Calculated properties

formula & space group & theory & result \\
\hline
ZrIn6 & Fm-3m & MACE-MPA-0 (machine-learned potential) & longitudinal wave velocity of the polycrystalline aggregate 3.611 km s⁻¹; v$_{t}$ (polycrystal) 1.941 km s⁻¹; Θ$_{D}$ (elastic) 219.0 K \\
tetragonal Ge$_{4}$Ta$_{3}$Te$_{4}$Zr & #107 & HSE06+D3(BJ) & E$_{form}$ -0.50 eV per atom \\